First-principles data

optB88-vdW//rev-vdW-DF2 gives CH3CH(CH3)OH adsorbed on Ru(0001) precovered with 1.9 (MeCp) per nm² (1.59 nm² cell) (remark: the same calculation in rev-vdW-DF2 missed its lab check on clean surfaces) an adsorbate binding energy (negative = attractive) of -0.91 eV.
ωB97X-D3(BJ) gives the protolysis transition state (TiI4 + CH3C(O)OH → Ti(CH3C(O)O)I3 + HI, gas phase) (singlet path) a Ti-I distance (breaking bond) of 3.01 Å, a MBO(Ti–I) for the breaking bond of 0.44, a H-O distance (breaking bond) of 1.67 Å, a MBO(H–O) for the breaking bond of 0.12, a length of the forming Ti–O bond of 1.82 Å and a Mayer bond order of the forming Ti-O bond of 0.85.
HSE06 on r²SCAN+rVV10 geometries predicts that polar orthorhombic ZrO2 (S.G. 29, Pca21), 1.56% O site vacancies, uncompensated ((001) film at -2% biaxial strain, Zr32O63 cell, uniform polarization reversal with the polar and spacer layers swapping roles) has a calculated band gap (at the transition state) of 2.3 eV.
DD-PBE0 predicts that single hydrogen atom at an oxygen vacancy site in amorphous In-Hf-Zn oxide, cation ratio In:Hf:Zn = 3:1:2 (mean over sites) (remark: a learned potential made the glass; not checked against measurements) has a vacancy-filling energy per H relative to H2 gas, with charge 0 empty and +1 filled and the Fermi energy at the conduction-band minimum (negative if favorable) of -0.02 eV and a vacancy-filling energy per H relative to H2 gas, with charge +2 empty and +1 filled and the Fermi energy at the conduction-band minimum (negative if favorable) of -0.78 eV.
harmonic transition-state theory on r²SCAN+rVV10//rev-vdW-DF2 predicts that decomposition of surface-bound CF into carbon and F adatoms on Rh(100) (remark: the same calculation in rev-vdW-DF2 missed its lab check on barriers) has a 200 °C forward rate constant, log10(k/s⁻¹) of 3.1, a 300 °C forward rate constant, log10(k/s⁻¹) of 4.9, a 400 °C forward rate constant, log10(k/s⁻¹) of 6.2 and a log10 kb (s⁻¹ per site, unit coverages) at 300 °C of -0.9.
HSE06 on r²SCAN geometries predicts that an In atom (bonded to 5 O; 3.04 Å from the defect) at interstitial H (charge -1; as a hydroxyl; nearest metals Zn at 2.4 Å, Zn at 2.4 Å, Zn at 2.7 Å, Zn at 2.7 Å and Zn at 3.0 Å) in amorphous oxide of In and Zn in the atomic ratio 1:5 (remark: such values missed their lab check, which had only other elements; a learned potential made the glass; it may ionize in a larger cell; metals trap two of the electrons, and in HSE06 such forms are almost never as stable as charge +1; includes a lasting rearrangement of the glass) has a ¹¹⁵In nuclear quadrupole coupling constant (C_Q) of -183 MHz.
TASK gives an N-vacancy–2H complex near the interface of a Si3N4 overlayer on the polar Al0.25Ga0.75N faces (1.2 Å into the amorphous Si3N4 from interface 1, the metal face, (0001), of Al0.25Ga0.75N against Si3N4) (remark: one site in one model; one charge is only metastable; the glass itself may hold the carrier; the same calculation in HSE06 missed its lab check) a Fermi level position above the Al0.25Ga0.75N VBM where the stable charge state changes between +2 and +1 of 0.17 eV.
r²SCAN + Landauer transport gives the bcc Mo(001) / 6.7 C atoms per nm² / bcc Mo(001) junction (listed from the bottom up, close-packed rows parallel) (remark: this method missed its lab check on sharp joins of pure metals; an idealized interface; a lower electronic state may exist; it has moments that may be an artifact) an areal resistance of 0.948 fΩ m², a mean electron reflectance of 54.1 % and a Landauer G/A of 0.5707 ×10¹⁵ S/m².
ωB97X-D3(BJ) predicts that the gas-phase formation of BH2Cl and HCl from BHCl2 and H2 by protonolysis has a B–Cl bond distance (reacting bond, first reactant) of 1.74 Å, a B–Cl Mayer bond order in the first reactant (reacting bond) of 1.32, a q_Hirshfeld(B) in the first reactant of 0.16 e, a reactive hydrogen–hydrogen bond length in the second reactant of 0.76 Å and a Mayer bond order of the reacting H–H bond in the second reactant of 1.00.
HISS gives Mg on Si's site next to a vacancy of Si in 4H-SiC [P63mc] (on the quasi-cubic site of Si and the quasi-cubic site of Si, net spin 1 μB at charge -1 and 2 μB at charge -2, in a metastable form at charge -2) (remark: the same atoms are lower as another defect; may be a broken-symmetry spin state; the spin is unsure; the pair isn't bound at some charges; this method missed its lab check) a transition level ε(2−/−) measured from the VBM of 2.11 eV and a transition level ε(2−/−) measured down from the CBM of 1.57 eV.
r²SCAN on PBEsol geometries predicts that rhenium replacing gold at the 60-degree (1/2)⟨110⟩ dislocation in cubic gold (Au) [Fm-3m] (Burgers vector 1/2⟨110⟩, line along ⟨110⟩, glide plane (111), one defect per 8.7 Å of line) (remark: this method missed its lab check in other metals; only the best place tried, as it's hardly bound or is repelled) has a segregation energy to the dislocation, sign chosen so that positive means attraction of 0.04 eV.
HSE06 gives the Cd_Ga defect in beta-gallium(III) oxide (charge +1, spin 1, on the Ga site with 6 O at a mean 2.00 Å, about Cs symmetry, nucleus: Ga with 6 O at 1.93 to 2.04 Å, 2.01 Å from the atom with the most spin, mean of 2 alike) (remark: the isotropic part lacks core polarization) a smallest-magnitude principal value of the ⁶⁹Ga hyperfine tensor of -26.5 MHz, a gallium-69 hyperfine parameter along the principal axis of second-strongest coupling of -27.0 MHz and a ⁶⁹Ga principal hyperfine coupling constant (largest in magnitude) of -27.0 MHz.
DD-PBE0 on HSE06 geometries gives Y_Al–Vac_O in alpha-aluminum oxide (charge -1, spin 1/2, about C1 symmetry, nucleus: O with 4 Al at 1.83 to 1.98 Å, 3.15 Å from the atom with the most spin) a ¹⁷O Fermi contact term of -41.4 MHz, an anisotropic part b of the ¹⁷O hyperfine interaction (A∥ = a_iso + 2b) of -3.88 MHz, an oxygen-17 quadrupole coupling constant (QCC) of 2.10 MHz and a Voronoi spin population of the atom of 0.035 electrons.
r²SCAN+rVV10 predicts that the etch step CH2F2(g) → CH2F (on 1 Si) + F (on 1 Si) (CH2F2 breaking its C-F bond) on bare Si(111), with adatoms and rest atoms (2×2) (1.54 nm² cell) (remark: not checked against measurements) has an adsorption energy of the unreacted molecule (negative = exothermic) of -0.29 eV and a reaction energy from the separated reactants to the product of -3.33 eV.
r²SCAN+rVV10 predicts that an N atom (bonded to 2 C and Si, and to Zr of the surface; one of 2 alike) of intact adsorbed SiH(NMe2)3 on ZrO2(-111) (monoclinic, hydroxylated, bridging OH at 4.5 nm⁻²) (coverage 0.75 per nm²) (remark: a bond of the surface opens) has a N-C bond length (min) of 1.48 Å, a max. N-C bond distance of 1.49 Å, a bond length d(N-Si) of 1.78 Å, a d(N–Zr_surf) of 2.60 Å and a height z (z = 0 at the top heavy atom of the adsorbate-free surface) of 1.1 Å.
r²SCAN with semicore states gives an O atom (bonded to 3 In and 1 Zn at 1.95 to 2.19 Å) in amorphous oxide of In and Zn in the atomic ratio 5:1 (defect-free, quenched sample 5) (remark: such values missed their lab check; a learned potential made the glass) a nuclear quadrupole coupling constant C_Q of ¹⁷O of -0.84 MHz.
LC-ωPBE-D3(BJ)/SMD//B3LYP-D4 predicts that the aqueous-phase reaction of OH⁻ with Si(OH)3-SiF3 (Si cluster model) that breaks the Si-Si bond (3 further explicit waters, etchant at 1 mol/L, associative path) (remark: this method missed its lab check; in ωB97M-V/SMD it lies below a neighboring minimum, so is no barrier from that side) has a Gibbs free energy of TS3 (2 H transfers) relative to the separated reactants at 25 °C of 5.1 kJ/mol.
PBEsol on rescaled r²SCAN geometries predicts that a free-standing 1.65 nm thick (101) film of Pt2Si [I4/mmm] (15 atomic layers, both faces Pt-terminated and cut 0.82 Å above the next Si layer) (remark: this method missed its lab check on elements' work functions) has a work function of 5.04 eV.
HSE06 predicts that Be on Hf's site in HfZrO4 [Cmmm] (with the pure elements as reservoirs) (remark: a hybrid suits this metal reservoir poorly; not checked against measurements) has a defect formation energy with EF halfway between the VBM and CBM of 5.99 eV, a defect charge state q (EF at midgap) of -2 e and a charge-state -2 formation energy (EF at the VB maximum) of 11.35 eV.
r²SCAN predicts that helium trapped by the silicon vacancy in orthorhombic rhodium silicide (RhSi) [Pnma] (He next to 4 Rh) (remark: not checked against measurements) has a binding energy Eb between the vacancy and the He interstitial (zero-point vibrations omitted, positive if binding is favourable) of 2.48 eV and an Eb of interstitial He to the vacancy (with ZPE, Eb > 0 for attraction) of 2.54 eV.
r²SCAN+rVV10 on rev-vdW-DF2 geometries gives an ordered monolayer of the carboxylic acid C9H18O2 (R-COOH → RCOO* + ½ H2, R = octyl) on pristine W(110) (remark: not checked against measurements; a small difference, which magnifies errors; at one density or more, a carboxylate has bent over, and binds through its carbon too) a grafting energy per additional molecule between grafting densities of 4.04 and 4.72 nm⁻² (negative = favourable) of -3.6 eV.
HSE06 gives interstitial P in MgZnSe2 [P-4m2] (an ordered alloy, with the pure elements as reservoirs) (remark: a lower state may be missing; the guest may have taken a host atom's site; not checked against measurements) a charge-state +3 formation energy (EF at the VB maximum) of 0.65 eV.
r²SCAN with HSE06 band edges gives the Fe_Al defect in monoclinic Al7BN8 [Cm] (an ordered alloy, on the 4b site with 4 N neighbours at a mean 1.90 Å, in the growth that favours it most, with chemical potentials relative to the elements of 0 eV for Fe and -2.23 eV for Al) (remark: the host itself is unstable; the chemical potentials are unsure; not checked against measurements) a charge-state +2 formation energy (EF at the VB maximum) of -0.86 eV, a charge-state +1 formation energy (EF at the VB maximum) of 0.17 eV, a charge-state 0 formation energy (EF at the VB maximum) of 1.24 eV, a charge-state -1 formation energy (EF at the VB maximum) of 4.50 eV, a charge-state -2 formation energy (EF at the VB maximum) of 9.13 eV and a defect formation energy with EF halfway between the VBM and CBM of 1.24 eV.
HSE06 (partly with r²SCAN force constants) + T-matrix and Boltzmann transport gives B on O's site in MgO [Fm-3m] (neutral, 3 unpaired electrons, 1e20 defects/cm³) (remark: the same calculation in r2SCAN missed its lab check; leaves out scattering by the defect's spin or reorientation) an average rate of phonon scattering by defects at 2 THz from bond-stiffness changes alone of 0.073 ns⁻¹, an average rate of phonon scattering by defects at 3 THz from bond-stiffness changes alone of 0.46 ns⁻¹, an average rate of phonon scattering by defects at 4 THz from bond-stiffness changes alone of 1.9 ns⁻¹, an average rate of phonon scattering by defects at 6 THz from bond-stiffness changes alone of 18 ns⁻¹, an average rate of phonon scattering by defects at 8 THz from bond-stiffness changes alone of 140 ns⁻¹ and an average rate of phonon scattering by defects at 12 THz from bond-stiffness changes alone of 130 ns⁻¹.
PBEsol on r²SCAN+rVV10 geometries predicts that a free-standing (101) film of 6 cation layers cut from tetragonal (P42/nmc) HfO2 (indexed on a 3.6 × 3.6 × 5.2 Å cell, with 2 H2O taken up on each face, doped with 2 N for O and 1 O vacancy per 45 Å² cell, dopants in the middle layers) (remark: not checked against measurements) has a nitrogen incorporation energy with uptake of NH3 and release of H2O of 2.293 eV per N.
rev-vdW-DF2//r²SCAN+rVV10 predicts that MoF6 adsorbed on the clean β-Si3N4(0001) surface (coverage 0.67 per nm², reacted: split into MoF3 (on N) and 3 × F (on Si), 3 Mo-F bonds opened) (remark: not checked against measurements; the surface is metastable, as it has a lower form; other products may be lower) has a reactive adsorption energy from the gas (negative if exothermic) of -6.67 eV.
B3LYP-D4/C-PCM gives aqueous In-O scission with HF2⁻ as the etching species (In(OH)F(H2O)-OIn(OH)2(H2O) cluster for In2O3) (3 further explicit waters, etchant at 1 mol/L, a path on which the metal first binds the new group) (remark: this method missed its lab check; the metal has fewer neighbors than in many solids, so may react far more easily than its film; the metal may hold too few waters; ωB97M-V's barriers on metals are below measured ones; forms with a further bridge, which can be much lower, were left out) a Gibbs free energy increase at 25 °C between the two points that define the ωB97M-V barrier of 41.1 kJ/mol.
r²SCAN gives Ag_Zn–In_Zn in zincite (zinc oxide) (in its lowest form at each charge) (remark: not checked against measurements) a lowest principal elastic dipole moment at charge 0 (positive sign: defect expands the lattice) of 12.6 eV, a P2 (q = 0), elastic dipole tensor eigenvalue with P1 ≤ P2 ≤ P3 (positive for expansion) of 14.3 eV and an elastic dipole tensor, max. principal value (q = 0, > 0 for expansion) of 14.3 eV.
LAK on r²SCAN geometries gives a Ga atom (bonded to 4 O; 3.33 Å from the defect) at interstitial H (charge -1; as H on metal; nearest metals Ga at 1.6 Å, Zn at 2.5 Å, Zn at 3.0 Å, Zn at 3.1 Å and Zn at 3.2 Å) in amorphous Ga-Zn oxide (Ga:Zn = 2:1) (remark: such values missed their lab check; a learned potential made the glass; usually not the lowest form at this charge) a ⁷¹Ga quadrupole coupling constant (C_Q) of -14.9 MHz.
B3LYP-D4/C-PCM gives the second intermediate in the aqueous cleavage of the Si-O bond of SiF-O at a bridgehead of the cage Si(OSiH2O)3SiH (a cluster model of SiO2) by HF (3 further explicit waters, etchant at 1 mol/L, associative path; at this point: adduct) a Si–O distance to the leaving group of 1.975 Å.
HSE06 predicts that Ge_Y–Ge_Y in cubic yttria (charge +1, spin 1/2, on the Y site with 6 O at a mean 2.28 Å and the Y site with 6 O at a mean 2.28 Å, about C1 symmetry, nucleus: O with 1 Ge at 1.82 Å and 2 Y at 2.26 to 2.32 Å, 1.82 Å from the atom with the most spin) (remark: this charge is never the stable one) has a PAW-sphere p spin population of the atom of 0.073 electrons.
r²SCAN+rVV10 predicts that the band of the bend of OH bonded to Si (the highest in wavenumber of 3 such; one mode per cell) at the reacting site after the step O-H* + RuCpEt(CO)2 → O-Ru(C5H5)(CO)2* + C2H6 on Q³ α-cristobalite SiO2(101) surface (4.9 SiOH nm⁻²) (1.6 nm² cell) (remark: not checked against measurements; the product may have lower forms) has a surface-normal component of the infrared intensity per cell of 57 km/mol.